Calculated properties

crystal & space group & system & theory & remark & result \\
\hline
wurtzite aluminium nitride & #186 & N-on-Al antisite defect (NAl), charge -2, spin 1, about Cs symmetry, nucleus: Al with 4 N at 1.86 to 1.93 Å, 2.41 Å from the atom with the most spin, mean of 2 alike & HSE06 & the isotropic part lacks core polarization & principal ²⁷Al hyperfine value (smallest in size) 22.8 MHz; principal ²⁷Al hyperfine value (middle in size) 23.1 MHz; principal ²⁷Al hyperfine value (largest in size) 29.7 MHz \\
bare Ge(100), with buckled dimers (p(2×2)) & - & etch step F2(g) → 2 F (each on 1 Ge) (F2 breaking its F-F bond), 1.28 nm² cell & HSE06-D3(BJ)//r2SCAN+rVV10 & not checked against measurements & reaction energy (from the separated reactants to the product) -7.34 eV \\
a-SiO$_{2}$ with a surface OH coverage of 4.1 per nm² & - & reaction [C2H5O]* + MoO2Cl2 → Cl* + [C2H5O]MoO2Cl at a full inhibitor layer of ethanol (bound by EtOH + OH* → C2H5O* + H2O; 3.4 per nm²), 1.45 nm² supercell, gas pressure 10 Pa & transition-state theory on r2SCAN+rVV10 & not checked against measurements; an unconfirmed saddle; one patch of a glass that a learned potential made; the slab has a lower form; with estimated vibrations & Arrhenius activation energy of the reaction from the adsorbed state (400 °C) 1.03 eV; log10 of the prefactor of the reaction from the adsorbed state in s⁻¹ (400 °C) 11.6; log10 of the rate constant of the reaction from the adsorbed state in s⁻¹ (400 °C) 3.9; log10 of the reverse rate constant in s⁻¹ (400 °C) 9.7; log10 of the reaction probability per collision (400 °C) -9.4 \\
rutile TiO2 with 2 Gd for Ti and 1 O vacancy in 12 formula units & - & lowest arrangement found, stress-free, space group P1, the ideal rutile cell's axes a ≤ b & PBEsol & the same calculation in r2SCAN+rVV10 missed its lab check; the rutile cell is partly reconstructed; the rutile cell can't hold a distortion that may lower it; the cell is polar, so this may be a frozen ferroelectric's response; undoped rutile TiO2 comes out much too soft & soft-mode frequency along a 269 cm-1; soft-mode frequency along b 40 cm-1; soft-mode frequency along c 68 cm-1; soft-mode share of the ionic permittivity along a 0.08; soft-mode share of the ionic permittivity along b 0.23; soft-mode share of the ionic permittivity along c 0.14 \\
interstitial F in a heterostructure of amorphous HfO$_{2}$ between TiN(001) electrodes carrying 5.2 extra O per square nanometre & - & 8.8 Å off the electrode's outermost plane at interface 1, located in a-HfO$_{2}$, 8.6×10¹³ per cm² & HSE06 & one site in one model; only one void was searched; not checked against measurements & formation energy at the electrode's Fermi level (against F2 molecules) -3.06 eV \\
rearranged configuration of a-Al$_{2}$O$_{3}$ with surface OH after HF adsorption at 3.6 molecules/nm² & - & 1.11 nm^2 surface supercell & RPBE//r2SCAN+rVV10 & a rebuilt layer, which a real surface needn't reach; one patch of a glass that a learned potential made & shift of the vacuum level from the unmodified surface (against the potential deep in the slab) 0.21 eV \\
amorphous multicomponent oxide with In, Ga and Zn cations in a mole ratio of 4:1:1 & - & 102 O atoms, undefected host, quenched structure no. 3 & HSE06 on r2SCAN geometries & such values missed their lab check; a learned potential made the glass & mean size of the quadrupole coupling C_Q of ¹⁷O (over all) 3.41 MHz; mean size of the quadrupole coupling C_Q of ¹⁷O (over the 34 bonded to 3 metals) 5.00 MHz; mean size of the quadrupole coupling C_Q of ¹⁷O (over the 67 bonded to 4 metals) 2.63 MHz \\
hydrogenated amorphous SiCN with 39 atomic percent hydrogen (simulated as Si$_{36}$N$_{22}$C$_{28}$H$_{54}$) & - & reaction Si-C + HCl → Si-Cl + H-C of one molecule with one Si-C bond, lowest located in a site search for this bond type & rev-vdW-DF2 on r2SCAN+rVV10 geometries & barely checked against measurements; the glass is a bond-switching model; probably about 0.2 eV too low, to judge by coupled cluster on molecules; the molecule may have easier ways to react & transition-state energy (relative to the free gas and the empty glass) -0.06 eV \\